First-principles data

With LDA, we obtain for hexagonal CsHfCl3 [P63/mmc] a lowest zone-center optical phonon frequency (negative if imaginary) of 44.57 cm-1. Calculations on orthorhombic CBr4N2S3 [Pna21] (pressure: 1 GPa) with r²SCAN+D3(BJ) yield a longest Br bond length in the first coordination shell of 2.671 Å and a change in cell volume of -6.261 %. With vdW-DF3-opt1, we obtain for orthorhombic CaInI3 [Cmcm] a mean atomic volume of 38 Å3/atom. Calculations on orthorhombic BaScAuTe3 [Cmcm] ((001)-plane biaxial strain: -0.8%) with r2SCAN yield an energy difference ΔE with respect to the unstrained lattice of 1.187 meV/atom and an average in-plane stress (tensile positive) of -0.789 GPa. With HSE06, we obtain for rhombohedral thallium antimony telluride (TlSbTe2) [R-3m] (pressure: 1.5 GPa) a computed bandgap energy of 0.3 eV. With MACE-MPA-0 (machine-learned potential), we obtain for Cd6ZnTe7 [R3m] (remark: without LO-TO splitting) an ω_max(Γ) of 165 cm-1. With MACE-MPA-0 (machine-learned potential), we obtain for tetragonal YMnCuP2 [I-4m2] (remark: not the ground state) a bulk modulus of 94 GPa. Calculations on tetragonal WPd [P4/nmm] with PET-MAD-S 1.6 (machine-learned potential) yield an E_f of 0.1 eV per atom. Calculations on monoclinic C6H14Te5 [C2] (pressure: 3 GPa) with MS-B86bl (remark: doubtful) yield a conduction-band effective mass of 1.13 m₀. With r2SCAN, we obtain for orthorhombic Sc6Ni2Ru3 [Immm] an E_f of -0.5 eV per atom. With SevenNet-0 (machine-learned potential), we obtain for tetragonal CaUSi4 [I-4m2] an energy relative to the Pmma ordering of -1.879 meV/atom. With r2SCAN, we obtain for chalcopyrite magnesium silicon arsenide [I-42d] a photon energy at which the absorption coefficient reaches 10 μm⁻¹ of 2.612 eV, a R at 589 nm of 31.25 %, a 589 nm refractive index of 3.535, an absorption index k at 589 nm of 0.007, a 193 nm refractive index of 1.616 and an absorption index k at 193 nm of 2.450. Calculations on Sn2PtS6 [C2/m] (-1.5% biaxial strain in the (001) plane) with optPBE-vdW yield an energy difference ΔE with respect to the unstrained lattice of 2.649 meV/atom and an average in-plane stress (tensile positive) of -1.192 GPa. With r2SCAN, we obtain for hexagonal CoTiAl6 [P-6m2] a D_calc of 3.582 g/cc, a mean NN distance of 2.502 Å, a lattice parameter a of 4.213 Å, a cell parameter along the c axis of 8.101 Å and an average Ti-site bond length (11 nearest neighbors) of 2.730 Å. With PBEsol, we obtain for trigonal ZnPbF6 [P-3] an E_f of -2.0 eV per atom. Calculations on C10H10Cl2HgN6O2 [P-1] (at 1.5 GPa) with rVV10 (remark: doubtful) yield a hole effective mass m_h* harmonically averaged over directions of 1.635 m₀.